First-principles data

Crystal  Symmetry  Theory  Heat of formation [eV atom⁻¹]  measured
CaHfO$_2$  No. 160  HSEsol  -2.7  -
Zn3SnGeTe5  R3m  r²SCAN+rVV10  -0.4  -
V$_2$Mo$_3$O$_{14}$  No. 31  r²SCAN+U  -2.0  -
CdZnS$_4$  No. 14  HSEsol  -0.5  -
MgNi$_3$O$_7$  No. 148  r²SCAN+U  -1.1  -
gamma-Zn$_3$(PO$_4$)$_2$  -  r2SCAN  -2.1  Zn3(PO4)2 (phase not stated): formation enthalpy = -2899.5 kJ/mol (298 K)
NdCuO$_3$  No. 167  r²SCAN+U  -2.2  -
Pd6O3BrCl5  I-4m2  r2SCAN  -0.6  -